Task: estimate the DFT-r2SCAN result for ZnCdS2 [I-42d].
Answer: computed band gap 1.98 eV

Q: What does PBEsol+DMFT give for RuAl₃ [Cmcm]?
A: The computed band gap is 0.00 eV.

Q: What does DFT-HSE06 give for AuSn [Cmcm]?
A: The computed band gap is 0.00 eV.
Experiment gives AuSn (B8_1, P63/mmc) a band gap of 0 eV (a metal, no gap).

Task: estimate the optB88-vdW result for MoW₂N₆ [C222].
Answer: computed band gap 0.68 eV

Task: estimate the PBEsol+DMFT result for Sr₂TiRuO₆ [Fm-3m].
Answer: computed band gap 0.00 eV

Q: What does DFT-HSE06 give for trigonal BaSi2 [P-3m1] (+3.6% shear strain between [0001] and [1-100])?
A: The computed band gap is 0.00 eV.
As measured, unstrained BaSi2 (Pnma) has a band gap of 1.3 eV.

Task: estimate the MN15 result for HgAl₂Se₂ [R-3m].
Answer: computed band gap 3.57 eV

Q: What does HISS give for InGaAl4N5As [Cm] (remark: doubtful)?
A: The computed band gap is 0.54 eV.

Task: estimate the TASK result for CdAlAsS [R3m].
Answer: computed band gap 2.70 eV

Q: What does r2SCAN+SOC give for CuCdAlS₃ [Cm]?
A: The computed band gap is 1.08 eV.

Q: What does HSE12s give for Y₂ZrInN [P4/mmm]?
A: The computed band gap is 0.00 eV.

Task: estimate the PBE0 result for zinc blende CdSe (-1% (110) biaxial strain).
Answer: computed band gap 1.87 eV
In experiments on unstrained CdSe (zincblende, F-43m), the band gap is 1.7 eV (300 K).

Q: What does vdW-DF2 give for K₂AuF [R-3m]?
A: The computed band gap is 1.40 eV.

Task: estimate the HSE12s result for In3AlP2Sb2 [Pmm2] (on the lattice of In3AlP2As2).
Answer: computed band gap 1.13 eV

Q: What does DFT-HSE06 give for wurtzite MgTe (under an applied pressure of 3 GPa)?
A: The computed band gap is 3.66 eV.
As measured, MgTe (β, wurtzite, P63mc) at ambient pressure has a band gap of 3.49 eV (direct).

Task: estimate the DFT-HSE06 result for Sr₂NBr [R3m].
Answer: computed band gap 2.74 eV

Q: What does v2-sregTM give for RuIrCuAl₃ [P2/m]?
A: The computed band gap is 0.00 eV.

Q: What does DFT (LDA) give for InSbS₄ [P2/m] ([010] axis strained uniaxially by -1.5%)?
A: The computed band gap is 0.19 eV.

Q: What does DFT-HSE06 give for RbScC2S6 [R-3]?
A: The computed band gap is 1.97 eV.

Task: estimate the evGW0@r2SCAN result for Sn₂HfSiO₆ [R3] (under biaxial strain of -3% in the (0001) plane, other dimensions fixed).
Answer: computed band gap 2.85 eV

Q: What does r2SCAN+rVV10 give for ZrIr₂Ni [P4/mmm]?
A: The computed band gap is 0.00 eV.

Task: estimate the MVS result for CuGa3Sb2Te2 [P-4m2] (on the lattice of CuGa3As2Te2).
Answer: computed band gap 1.08 eV

Task: estimate the DFT-HSE06 result for CaIn₂B₂O₇ [R32] (under an applied pressure of 2 GPa).
Answer: computed band gap 4.41 eV

Task: estimate the DFT (LDA) result for SrIrFeGe₂ [I-4m2].
Answer: computed band gap 0.00 eV

Task: estimate the HSEsol result for Hf₃Te₂SeH₃I₃ [Cm].
Answer: computed band gap 2.12 eV

Task: estimate the DFT-HSE06 result for ZrS₂ [P6₃mc] (in the VS₂ lattice).
Answer: computed band gap 0.00 eV
Measurements on unstrained ZrS2 (phase not stated) find a band gap of 1.68 eV (indirect).

Task: estimate the DFT-HSE06 result for BiTeF [P6₃mc] (+1% (0001) biaxial strain).
Answer: computed band gap 1.86 eV

Q: What does evGW0@r2SCAN give for Mg₂Zn₃S₄Te [R3m]?
A: The computed band gap is 1.86 eV.

Task: estimate the DFT-PBEsol result for Zn₅Tl₂S₈ [I-4m2].
Answer: computed band gap 0.72 eV

Task: estimate the DFT-HSE06 result for Ca₂SiSe₅ [Cm].
Answer: computed band gap 1.45 eV

Q: What does DFT-HSE06 give for Ba₂InAuAs₂ [P-6m2]?
A: The computed band gap is 0.00 eV.

Q: What does r2SCAN+rVV10+SOC give for Sr₃PbO₄ [Amm2] (+1.5% (100) biaxial strain)?
A: The computed band gap is 1.65 eV.